| formula | system | theory | remark | energy of the crystal that it was cut from relative to the bulk monoclinic (P21/c) phase [meV per cation] |
|---|---|---|---|---|
| isolated HfO2(011) slab of 5 cation layers cleaved from the bulk polar orthorhombic Pmn21 phase | indexed on a 3.4 × 5.1 × 3.8 Å cell, 1×2 cell, with 1 × (O²⁻ added on the positive face and O²⁻ taken off on the negative face) per 87 Å² cell | r2SCAN on r2SCAN+rVV10 geometries | not checked against measurements | 125.0 |
| vacuum-separated ZrO2 (110) slab containing 4 cation planes and constructed from the tetragonal structure (space group P42/nmc) | indexed using lattice constants 3.6 × 3.6 × 5.2 Å, uncoated, symmetry-restricted variable-cell relaxation in plane, as-cut area basis | LDA on r2SCAN+rVV10 geometries | not checked against measurements | 54.7 |
| a free-standing (001) film of 6 cation layers cut from tetragonal (P42/nmc) Hf0.5Zr0.5O2 | indexed on a 3.6 × 3.6 × 5.2 Å cell, Hf and Zr in alternate planes, with 1 × (O replaced by 2 F) on each face per 26 Å² cell | r2SCAN+rVV10 | not checked against measurements | 94.5 |